Simulation summary

r²SCAN+rVV10 run on InMe3 adsorbed on bare anatase TiO2(101), coverage 0.86 per nm², intact finished: d_min(In_ads-O_surf) = 2.35 Å, largest In-C bond length change, adsorbed minus free molecule = 0.022 Å
DFT (r2SCAN) run on Ge in No. 227, sheared along [11-2] on (111), cell otherwise free to relax finished: relative volume change at 1.4% shear strain = 0.0 %, relative volume change at 3.5% shear strain = 0.0 %, relative volume change at 7% shear strain = 0.0 %, relative volume change at 10.5% shear strain = 0.0 %, relative volume change at 14% shear strain = -0.1 %, relative volume change at 17.5% shear strain = -0.3 %
DFT (r2SCAN) run on low-density a-InGaZnO4 (ρ = 5.53 g/cm³), In atom (bonded to 6 O; to 5 O without the defect; 2.60 Å from the defect) at interstitial H (charge +1; as a hydroxyl; nearest metals In at 2.6 Å, In at 2.7 Å, Zn at 2.8 Å, Zn at 3.0 Å and In at 3.1 Å) (remark: such values missed their lab check, which had only other elements; a learned potential made the glass) finished: C_Q (e²qQ/h) of ¹¹⁵In = -153 MHz, EFG asymmetry parameter η = 0.59
ωB97M-V/C-PCM//B3LYP-D4 run on the aqueous cleavage of the Si-O bond of Si(OSiH3)2(CH3)-OSiH3 (a cluster model of a low-k organosilicate) by HF with acetic acid, 3 further explicit waters, etchant at 1 mol/L, its parts already together, associative path (remark: this method missed its lab check; the change with temperature is unreliable) finished: log10(k_Eyring/s⁻¹) per bond at 80 °C with 1 mol/L pre-associated etchant = -1.0